Calculated properties

At the PET-OMat-S (machine-learned potential) level, Cu3Pd8 in C2/m shows a bulk modulus B of 158 GPa. According to DFT (PBEsol), ZnPdSrGe2 in I-4m2 has a bulk modulus B of 80 GPa. According to PET-OMat-S (machine-learned potential), VMo in Pmmn has a bulk modulus B of 214 GPa. At the PET-MAD-S 1.6 (machine-learned potential) level, Cs4Li3AgTi2Te8 in C2 shows a bulk modulus B of 15 GPa. According to DFT (PBEsol), Ni5Sc4Sr in P4/mmm has a bulk modulus B of 94 GPa. At the PET-MAD-S 1.6 (machine-learned potential) level, Pd5Ag2CuAuSn3 in Cm shows a bulk modulus B of 107 GPa. At the DFT (PBEsol) level, In3ZrHf2 in Cmmm shows a bulk modulus B of 107 GPa. At the PET-OMat-S (machine-learned potential) level, Ni2Hf3Si2Ge2 in Cm shows a bulk modulus B of 149 GPa. According to MACE-MPA-0+D3(BJ) (machine-learned potential), Mg2TeCl2 in R-3m has a bulk modulus B of 18 GPa. According to Stillinger-Weber (force field), Cd4ZnS2Te3 in Cm has a bulk modulus B of 52 GPa. According to PET-OMat-S (machine-learned potential), Mo4W2NbTa2 in C2/m has a bulk modulus B of 240 GPa. At the DFT (PBEsol) level, CuScBaSe3 in P21/m shows a bulk modulus B of 52 GPa.